DFT results

Crystal; Space group; Method; Remark; Result
rhombohedral Y8AsTe4S3; No. 166; r2SCAN+rVV10; -; "unscreened plasma energy of free electrons 2.84 eV; least unscreened plasma energy over polarisations 1.69 eV; lowest plasmon 16.60 eV; sunlight absorbed by an opaque piece 52 %; daylight through a 10 nm film 45 %; width of hyperbolic range 0.76 eV"
trigonal TlCdTeBr; No. 156; r2SCAN+SOC; -; "valence spin splitting 64 meV; conduction spin splitting 460 meV"
triclinic Ag2Mn3(P2O7)2; No. 2; r2SCAN+U; -; largest spin moment within a sphere 4.28 μB
hexagonal CaPt3Ge2; No. 191; DFT (r2SCAN); -; "mean Bader basin volume (Ca) 13.9 Å³; mean Bader basin volume (Pt) 22.0 Å³; mean Bader basin volume (Ge) 14.2 Å³"
tetragonal Hf2ZrNbN; No. 123; DFT (r2SCAN); -; "plasma frequency 4.62 eV; rms Fermi velocity 5.19 ×10⁵ m/s; resistivity times mean free path 12.0 ×10⁻¹⁶ Ω m²; lowest plasma frequency 4.48 eV; highest plasma frequency 4.69 eV; resistivity times mean free path along best axis 11.8 ×10⁻¹⁶ Ω m²"
CrSn2Se4; Pbam; DFT (r2SCAN); -; states at Fermi level with spin-orbit coupling 0.38 per eV per atom
tetragonal Cs2K2TeO5; No. 136; DFT (r2SCAN); -; "electron mass (in the ab plane) 0.54 m_e; electron mass (along c) 0.48 m_e"
Sr3Au2In3; Cmcm; DFT (r2SCAN); -; "electrons per atom (filled shells, Au 5d) 9.7; band centre from the Fermi level (filled shells, Au 5d) -4.70 eV; electrons per atom (filled shells, In 5s) 1.5; band centre from the Fermi level (filled shells, In 5s) -5.36 eV; electrons per atom (filled shells, In 5p) 2.7; band centre from the Fermi level (filled shells, In 5p) -1.87 eV"
monoclinic KInSe2; No. 15; r2SCAN+rVV10; -; "elastic constant (C11) 39.5 GPa; elastic constant (C12) 22.8 GPa; elastic constant (C13) 16.6 GPa; elastic constant (C22) 38.4 GPa; elastic constant (C23) 15.6 GPa; elastic constant (C33) 40.5 GPa"
tetragonal LaZrSn; No. 139; DFT (r2SCAN); -; calculated band gap 0.0 eV
half-Heusler MnPtSb; -; DFT (r2SCAN); -; "interband ε2 (3 eV) 12; interband ε2 (5 eV) 6.9"
orthorhombic Zr3Rh2PdIn2Al; No. 38; DFT (r2SCAN); -; "colour CIELAB (L*) 79; colour CIELAB (a*) -2; colour CIELAB (b*) 3; colour CIELAB (C*) 4"
Sr2PaCl8; C2/m; r2SCAN+rVV10; -; "electron density of states mass 5.3 m_e; effective density of conduction states at 300 K 3e+20 per cm³; distance to the next conduction band of its spin 0.00 eV; distance to the conduction bottom of the other spin 0.47 eV; hole density of states mass 19 m_e; effective density of valence states at 300 K 2.1e+21 per cm³"
monoclinic Bi2GaAlO6; No. 14; DFT (r2SCAN); -; hydrostatic bulk modulus 188 GPa
Ca8AgGa2; C2/m; DFT (r2SCAN); -; "plasma frequency 1.79 eV; rms Fermi velocity 2.53 ×10⁵ m/s; resistivity times mean free path 43.6 ×10⁻¹⁶ Ω m²; lowest plasma frequency 1.44 eV; highest plasma frequency 1.99 eV; resistivity times mean free path along best axis 37.7 ×10⁻¹⁶ Ω m²"
orthorhombic Y4AuGe8; No. 25; DFT (r2SCAN); -; "interband ε2 (3 eV) 14; interband ε2 (5 eV) 9.7"
monoclinic C14H15BrO3; No. 4; r2SCAN+rVV10; -; "energy above hull 184 meV/atom; cohesive energy 4.86 eV/atom; density 1.64 g/cm³"
tetragonal BaPd2InSn; No. 129; DFT (r2SCAN); -; "permittivity at 633 nm (ε1) -13; permittivity at 633 nm (ε2) 11"
monoclinic C20H19Br; No. 7; r2SCAN+rVV10; -; "electrons per atom (filled shells, C 2p) 3.1; electrons per atom (filled shells, H 1s) 0.7; band centre from the valence band top (filled shells, H 1s) -5.63 eV; electrons per atom (filled shells, Br 4p) 5.1; band centre from the valence band top (filled shells, Br 4p) -2.66 eV"
monoclinic PtSO4; No. 15; r2SCAN shifted to the HSE06 gap; -; "refractive index at 589 nm (at 44° from a) 1.83; refractive index at 589 nm (along b) 1.91; refractive index at 589 nm (at 26° from c) 1.95"
Ca2N2I; C2/c; r2SCAN shifted to the HSE06 gap; -; "refractive index at long wavelengths 2.73; electronic permittivity 7.45; birefringence at long wavelengths 1.068; birefringence at 589 nm 0.294; onset of direct absorption at 1 per μm 1.22 eV; calculated onset above band gap 0.18 eV"
orthorhombic RbLiHo2O4; No. 63; hybrid DFT (HSE06); 4f levels left out; calculated band gap 5.2 eV
Hf2TiAl; P4/mmm; DFT (r2SCAN); -; "interband ε2 (3 eV) 13; interband ε2 (5 eV) 7.2"
monoclinic C15H12N2O2; No. 4; r2SCAN+rVV10; -; "hole mass (along a) 4.9 m_e; hole mass (along b) 46 m_e"